First-principles data

At the r2SCAN meta-GGA level, an O atom (bonded to 2 In and 1 Ga; 2.89 Å from the defect) at interstitial H (charge -1; as a hydroxyl; nearest metals Ga at 2.5 Å, In at 2.6 Å, In at 2.7 Å, Ga at 2.8 Å and In at 3.5 Å) in a-InGaO (In:Ga = 2:1) (remark: not checked against measurements; a learned potential made the glass; it may ionize in a larger cell; metals trap two of the electrons, and in HSE06 such forms are almost never as stable as charge +1; without the cell's charged background, about 0.2 eV higher per unit of positive charge; with the core hole its sign may differ) shows an initial-state ΔBE(O 1s) vs. the O mean in the defect-free film of -0.35 eV and an O 1s binding energy shift in the initial-state approximation, relative to the same atom without the defect of -0.22 eV.
At the r2SCAN+rVV10 level, O-covered CoSi₂(111), Si-Co-Si trilayer terminated (3.6 O per nm², starting from the bare surface) (cell area 1.10 nm²) (remark: a rebuilt layer, which a real surface needn't reach; from a provisional projection) shows an initial mean ICOHP of intact Si–Co backbonds, surface Si later bonded to 1 added O of -2.43 eV and an avg. ICOHP (Si–Co back bonds, intact), after modification, surface Si bound to 1 added O of -2.22 eV.
At the ωB97M-V//ωB97X-D3(BJ) level, the gas-phase oxidative addition Ir(MeCp) + Cl2 → Ir(MeCp)Cl2 (remark: this method missed its lab check on transition metals' reaction enthalpies; strong spin-orbit coupling is left out) shows a H(products) − H(reactants) at 298 K of -582.1 kJ mol⁻¹, a Gibbs free energy change for the reaction at 100 °C and 1 bar of -518.0 kJ mol⁻¹, a Gibbs free energy change for the reaction at 200 °C and 1 bar of -500.3 kJ mol⁻¹, a Gibbs free energy change for the reaction at 300 °C and 1 bar of -482.6 kJ mol⁻¹ and a Gibbs free energy change for the reaction at 400 °C and 1 bar of -465.0 kJ mol⁻¹.
According to r2SCAN meta-GGA, a Zn atom (bonded to 5 O; to 4 O without the defect; 3.86 Å from the defect) at interstitial H (charge -1; as H on metal; nearest metals Zn at 1.7 Å, In at 1.9 Å, In at 2.8 Å, Zn at 2.8 Å and Zn at 2.9 Å) in a-InZnO (In:Zn = 1:5) (remark: not checked against measurements; a learned potential made the glass; usually not the lowest form at this charge; without the cell's charged background, about 0.2 eV higher per unit of positive charge; with the core hole its sign may differ) has an initial-state ΔBE(Zn 1s) vs. the Zn mean in the defect-free film of -0.32 eV and a Zn 1s binding energy shift in the initial-state approximation, relative to the same atom without the defect of -0.13 eV.
At the r2SCAN+rVV10 level, the band of the bend of OH bonded to Ge (the higher in wavenumber of 2 such; one mode per cell) at the reacting site after the step Ge-O-H* + Hf(NMe2)4 → Ge-O-Hf(NMe2)3* + HNMe2 (earlier: GeCl4 binds at O-H and loses Cl as HCl, then H2O replaces the grafted group's Cl with OH, releasing HCl (three times)) on hydroxylated (101) face of α-cristobalite SiO₂ with 4.9 OH nm⁻² present as single silanols (simulation cell of 1.6 nm²) (remark: the product may have lower forms) shows a proportion of the band due to the named motion of 77 %.
According to transition-state theory on RPBE with PBEsol's prefactor, a lone Zr adatom at a step of Rh(100) whose edge runs along a close-packed row (remark: the same calculation in r2SCAN+rVV10 missed its lab check on barriers) has a single-path rate of terrace migration by hopping at 25 °C of 0.43 s⁻¹, a single-path rate of terrace migration by hopping at 100 °C of 150 s⁻¹, a single-path rate of terrace migration by hopping at 250 °C of 120000 s⁻¹ and a single-path rate of terrace migration by hopping at 400 °C of 5e+06 s⁻¹.
According to r2SCAN on r2SCAN+rVV10 geometries, reacted F2 (split into 2 × F (on Hf)) on hydroxylated monoclinic HfO₂(001) surface (7.6 bridging OH/nm²) (adsorption density 0.95 nm⁻²) (remark: other products may be lower) has a ΔE_vac relative to the adsorbate-free surface of 0.24 eV.
At the RPBE//rev-vdW-DF2 level, the reaction Hf(N(CH3)2)2(NH2)(Cp)* → Hf(N(CH3)2)2Cp(NH)* + H* on Hf/N-terminated HfN(100) (remark: the barrier may be too low, as DFT didn't follow the whole path) shows an energy barrier for the surface reaction from the adsorbed initial state of 0.82 eV.